First-principles data

PBE+D3(BJ) predicts that YAlO3 in P3m1 has an electron effective mass of 0.39 electron masses.
PET-OMat-S (machine-learned potential) gives C14 ZrCr2 in P63/mmc a formation energy of -0.03 eV per atom.